Q: What does r2SCAN+rVV10 and r2SCAN give for B1 strontium monoselenide?
A: The electron Fröhlich coupling constant is 1.71, the polaron binding energy for electrons is 45 meV, the m*_pol (electron) is 0.56 m₀, the valence-band Fröhlich constant is 2.16, the hole polaron binding energy is 57 meV and the hole-polaron mass m_pol is 1.2 m₀.